Computed values

We ran PBEsol on HSE06 geometries on a nitrogen dopant on an oxygen site in wurtzite ZnO in P6<sub>3</sub>mc, hexagonal (charge +2, spin 1/2, about Cs symmetry, nucleus: Zn with 4 O at 1.92 to 2.00 Å, 2.68 Å from the atom with the most spin) (remark: this charge is never the stable one; the isotropic part lacks core polarization) and found that its isotropic part of the zinc-67 hyperfine coupling is -5.44 MHz and its ⁶⁷Zn dipolar hyperfine coupling T (A∥ = a<sub>iso</sub> + 2T) is -0.73 MHz.

We ran DD-PBE0 on HSE06 geometries on an aluminum dopant on a zinc site complexed with an indium vacancy in ZnGaInO<sub>4</sub> in P2/m, monoclinic (Ga and Zn ordered in rows, charge -1, spin 1/2, on the In site with 6 O at a mean 2.19 Å, about Cs symmetry, nucleus: Zn with 5 O at 1.96 to 2.22 Å, 2.02 Å from the atom with the most spin) (remark: the isotropic part lacks core polarization) and found that its isotropic part of the zinc-67 hyperfine coupling is -16.9 MHz and its ⁶⁷Zn dipolar hyperfine coupling T (A∥ = a<sub>iso</sub> + 2T) is 1.89 MHz.